| Formula | Symmetry | Case | Functional | Result | measured |
|---|---|---|---|---|---|
| MoSeS | P-6m2 | - | derived from a calculation of effective masses (r²SCAN on HSE06+D3's structure, without spin-orbit coupling) | r2SCAN mean in-plane electron effective mass m<sub>e</sub>* 0.45 m_e | - |
| antifluorite K<sub>2</sub>O | Fm-3m | - | DFT (r2SCAN) | density 2.43 g/cc; decomposition energy (negative if stable) -165 meV/atom; cohesive energy 2.68 eV per atom | density = 2.32 g/cm³ (cubic, 293 K, listed as specific gravity), cohesive energy = 2.7338 eV per atom (0 K) |
| ErSeI | Pmmn | - | r²SCAN+rVV10 | cell volume per atom 34.1 A^3/atom | - |
| Mg<sub>2</sub>Cu<sub>2</sub>GeSi | P4mm | - | DFT-PBEsol | intrinsic resistivity at 300 K 7.7 uOhm cm | - |
| IrSi3As3 | Cm | gap: HSE06, wavelength: 589, thickness: 500 | r²SCAN+rVV10 with independent particles and HSE06's gap | independent-particle electronic dielectric constant 14.04 | - |
| chalcopyrite CdSnP<sub>2</sub> | - | - | G0W0@r²SCAN (with r²SCAN's spin-orbit coupling added) | theoretical smallest direct gap from G0W0 with spin-orbit coupling 1.11 eV; theoretical ΔE<sub>g</sub> (direct minus fundamental, SOC-corrected G0W0) 0.00 eV | - |
| Pd3CdTlPb | P-6m2 | - | DFT (r2SCAN) | cell volume per atom 21.3 A^3/atom | - |
| CaMgCd4Sb4 | P-3m1 | - | r²SCAN+rVV10 | cell volume per atom 27.4 A^3/atom | - |
| Zn<sub>2</sub>BeTe<sub>3</sub> | Imm2 | - | hybrid DFT (HSE06) | formation energy -0.56 eV per atom | - |
| LiPbSb<sub>2</sub> | P-3m1 | - | DFT (r2SCAN) | density 7.17 g/cc; decomposition energy (negative if stable) 154 meV/atom; cohesive energy 2.50 eV per atom; density of states at the Fermi level 0.44 per eV per atom | - |
| rock-salt CaSe | Fm-3m | - | PBEsol, at 300 K with vibrations | atomic volume at 300 K with phonon contributions (PBEsol) 25.65 A^3/atom | - |
| Pb3TeO4I2 | Amm2 | - | DFT (r2SCAN) | ion-clamped dielectric constant (r²SCAN) 6.11 | - |
| K3Au3Sb2 | R-3m | - | hybrid DFT (HSE06) | theoretical E<sub>g</sub>^dir 1.42 eV | - |
| ordered Sc<sub>0.5</sub>Al<sub>0.5</sub>N | P3m1 | - | DFT (r2SCAN) | theoretical band gap 3.31 eV | - |
| NaCl | - | - | DFT (r2SCAN) | formation energy -2.09 eV per atom | formation enthalpy = -411 kJ/mol (298 K, bomb calorimetry) |
| BaCaTi<sub>2</sub>O<sub>6</sub> | I4mm | - | DFT (r2SCAN) | cell volume per atom 12.5 A^3/atom | - |
| PbHf2O5 | Amm2 | - | hybrid DFT (HSE06) | net spin moment 0.00 μB per atom | - |
| Ti<sub>2</sub>CF<sub>2</sub> | P-3m1 | wavelength: 633, thickness: 10 | PBEsol, for the best-conducting or the mean polarisation | lowest plasmon excitation energy (polarization-averaged or polarized along the best-conducting direction) 10.42 eV | - |
| Au<sub>2</sub>BiP<sub>2</sub> | C2/m | - | r²SCAN+rVV10 | cell volume per atom 22.0 A^3/atom | - |
| LiGaSi2O6 | C2 | - | DFT (r2SCAN) | density 2.90 g/cc; decomposition energy (negative if stable) 23 meV/atom; cohesive energy 5.78 eV per atom | - |
| LiYIn<sub>2</sub> | Cmcm | - | DFT-PBEsol | cell volume per atom 22.4 A^3/atom | - |
| LiAgZnS<sub>2</sub> | P3m1 | - | DFT (r2SCAN) | theoretical E<sub>g</sub>^dir 1.70 eV | - |
| ZrTaN2 | P63/mmc | - | DFT (r2SCAN) | density 11.09 g/cc; decomposition energy (negative if stable) 137 meV/atom; density of states at the Fermi level 0.45 per eV per atom | - |
| YIr<sub>4</sub>Cd | F-43m | - | DFT (r2SCAN) | net spin moment 0.00 μB per atom | - |
| MoBr<sub>2</sub>F | C2/m | - | rev-vdW-DF2 | density 4.98 g/cc; decomposition energy (negative if stable) 45 meV/atom | - |
| ZrCl<sub>4</sub> | C2/m | - | r²SCAN+D4 | theoretical E<sub>g</sub>^dir 3.73 eV | - |
| CaHf2N3 | P-3m1 | - | r²SCAN+rVV10 | minimum plasma energy over polarizations 2.95 eV; solar absorptance of a flat surface 49 %; negative of the ratio of the real to the imaginary part of the permittivity at 633 nm 0.70; optical reflectivity at a wavelength of 633 nm 37 % | - |
| Nb4C2PS2 | R3m | - | r²SCAN+rVV10, from the Fermi surface | direction-averaged plasma frequency 3.08 eV | - |
| LiScBr<sub>4</sub> | P2/c | - | rev-vdW-DF2 | formation energy -1.68 eV per atom | - |
| AcPd<sub>2</sub>Cd<sub>2</sub> | I4/mmm | - | DFT (r2SCAN) | density 9.63 g/cc; cohesive energy 3.40 eV per atom; density of states at the Fermi level 0.439 per eV per atom | - |
| ScV<sub>2</sub>Ga<sub>4</sub> | I4/mmm | - | DFT (r2SCAN) | cell volume per atom 15.7 A^3/atom | - |
| LaNiC<sub>2</sub> | Cc | - | DFT (r2SCAN) | phonon-limited resistivity at 300 K along the most conductive direction (r2SCAN) 76.27 uOhm cm; resistivity ratio of the least conductive to the most conductive direction at the r2SCAN level 2.04; electrical resistivity due to phonon scattering at 77 K, calculated with Ziman's formula and the r2SCAN functional 10.15 uOhm cm; temperature coefficient of resistivity (TCR) due to electron-phonon scattering at 300 K, calculated with r2SCAN 0.422 % per K; r2SCAN Drude scattering time τ at 300 K 8.7 fs; unscreened plasma frequency ω<sub>p</sub> from the r²SCAN functional 2.25 eV | - |